We ran ωB97M-V//r2SCAN+rVV10 on the reaction [C2F3O2]* + Hf(NMe2)4 → NMe2* + [C2F3O2]Hf(NMe2)3 (Hf(NMe2)4 = tetrakis(dimethylamido)hafnium) at a full inhibitor layer of CF3COOH (bound by CF3COOH + OH* → C2O2F3* + H2O; 3.4 per nm²) on amorphous SiO2 with 4.1 OH per nm² (1.45 nm² cell) (remark: not checked against measurements; a higher saddle may lie on the way; from a constrained structure, not a true saddle; one patch of a glass that a learned potential made; the slab has a lower form) and found that its transition-state energy (relative to the separated reactants) is -0.78 eV.

When an O atom (in CH4AlO; bonded to H and Al; accepting an H bond from O) of the adsorbed product of the step O-AlMe2* + H2O → O-AlMe(OH)* + CH4 (earlier: AlMe3 monomer binds at O-H and loses Me as CH4) on a-InGaZnO4 with OH coverage of 6.9 nm⁻² (at a coverage of 0.86/nm²) is calculated with r2SCAN ΔSCF on r2SCAN+rVV10 geometries (remark: its lab check passed, but had no case like this; one small patch, and a learned potential made the glass; the surface is metastable, as it has a lower form; the product may have lower forms), the core-level O 1s binding energy (from the vacuum level of the adsorbate-free surface, calibrated to one measured line) is 535.64 eV, the core-level O 1s binding-energy shift (relative to the substrate's own line) is 1.10 eV, the initial-state part of the O 1s shift (relative to the substrate's own line) is -0.74 eV and the final-state (screening) part of the O 1s shift (relative to the substrate's own line) is 1.84 eV.

When an N atom (bonded to 2 C and Si, and to Al of the surface) of intact adsorbed SiH(NMe2)3 on amorphous Al2O3 bearing 7.2 fluorine atoms per square nanometer (at a coverage of 0.90/nm²) is calculated with r2SCAN ΔSCF on r2SCAN+rVV10 geometries (remark: not checked against measurements; one small patch, and a learned potential made the glass; the surface is metastable, as it has a lower form), the core-level N 1s binding-energy shift (relative to N bonded to 2 C and Si in gaseous SiH(NMe2)3) is 2.23 eV, the initial-state part of the N 1s shift (relative to N bonded to 2 C and Si in gaseous SiH(NMe2)3) is 3.19 eV and the final-state (screening) part of the N 1s shift (relative to N bonded to 2 C and Si in gaseous SiH(NMe2)3) is -0.96 eV.

When a surface Ga atom (bonded to 4 O; 0.4 Å below the surface's top heavy atom; one of 4 alike) of bare (010) β-Ga2O3 is calculated with PBEsol ΔSCF on r2SCAN+rVV10 geometries (remark: its lab check passed, but had no case like this; the surface is metastable, as it has a lower form), the core-level Ga 2p3/2 binding-energy shift (relative to the substrate's own line) is 0.23 eV.

When the etch step (*Ge)SiCl3 + Cl(g) → *Ge• + SiCl4(g) (Cl• breaking the last Si-Ge back bond, from the Si side; once the site has reacted with 2 Cl2; Ge in place of three of the site's Si neighbours) on dimer-reconstructed Si(100)-(2×1) surface with each dimer atom capped by one Cl (1.18 nm² supercell) is calculated with rev-vdW-DF2//r2SCAN+rVV10 (remark: r2SCAN+rVV10 missed its lab check on barriers; a lower path may exist; includes the strain of a crowded layer; other bonds change too; semilocal DFT tends to lower or remove radicals' barriers), the reverse barrier (from the adsorbed products) is 4.38 eV.

When C36 Zn2Ta is calculated with rev-vdW-DF2 (remark: not checked against measurements), the formation energy is -0.1 eV/atom.

We ran transition-state theory on r2SCAN+rVV10 on tricarbonyl(trimethylenemethane)ruthenium adsorbed on a full inhibitor layer of 3-hexyne (bound by hexyne → C6H9* + ½ H2; 3.2 per nm²), less one molecule per cell, on Ru (0001), bare (1.57 nm² supercell, gas pressure 10 Pa) (remark: not checked against measurements; with estimated vibrations) and found that its log10 of the equilibrium fractional coverage by the intact molecule, ignoring reactions (250 °C) is -9.2.

When Ir-vacancy-assisted migration of Ir-site Ru in fcc Ir (path: the lowest for long-range travel) is calculated with r²SCAN (remark: a rival form or path lies close; the same calculation in PBEsol missed its lab check), the migration volume (positive if pressure raises the barrier) is 4.2 Å³, the slope of the migration barrier with tensile biaxial strain in the (111) plane (minimum over orientations) is -161 meV/%, the slope of the migration barrier with tensile biaxial strain in the (111) plane (maximum over orientations) is -134 meV/%, the slope of the migration barrier with tensile strain under uniaxial stress along [100] (minimum over orientations) is -186 meV/% and the slope of the migration barrier with tensile strain under uniaxial stress along [100] (maximum over orientations) is 27 meV/%.

When a NaCl-type MgO–BeO superlattice with (001) orientation (5 and 1 cation planes in turn, stress-free, space group P21, pseudocubic axes a ≤ b, single domain at 0 K and fixed strain) is calculated with r2SCAN+rVV10 with PBEsol's Born charges and ε∞ (remark: not checked against measurements; functionals give different space groups; r2SCAN+rVV10 misses the rise in permittivity seen in real (Be,Mg)O films), the mean static permittivity is 10.0, the static permittivity normal to the layers is 11.5, the static permittivity along a is 9.18, the static permittivity along b is 9.41 and the static permittivity along c is 11.5.

When the band of the symmetric C-H stretch of CH2 bonded to C and Zn (one mode per cell) at the reacting site after the step O-H* + ZnEt2 → O-ZnEt* + C2H6 on hydroxylated monoclinic HfO2(-111), with 2.3 terminal OH and 2.3 bridging OH per nm² (1.3 nm² cell) is calculated with r2SCAN+rVV10 (remark: the product may have lower forms), the mean length of the stretching bonds is 1.096 Å and the Cartesian force constant between the bond's two atoms (along the bond) is 29.3 eV/Å².

When loss of one H atom from adsorbed SiH3I to the surface, forming SiH2I* and H*, on Si-terminated TaSi2(10-12) is calculated with r2SCAN+rVV10//rev-vdW-DF2 (remark: the same calculation in rev-vdW-DF2 missed its lab check; it probably has a faster way to split; the saddle is mainly another motion than the bond's breaking), the activation barrier from the adsorbed reactant is 0.10 eV and the energy of the transition state relative to the gas-phase reactant is -0.33 eV.

When tetragonal Ag2SrGe2 in I4/mmm, no. 139 is calculated with r2SCAN + spin-orbit coupling + Boltzmann transport (remark: the same calculation in r2SCAN missed its lab check), the phonon-limited resistivity at 373 K (along a) is 20.2 μΩ cm, the phonon-limited resistivity at 373 K (along c) is 11.7 μΩ cm and the phonon-limited resistivity at 373 K (averaged over directions) is 16.3 μΩ cm.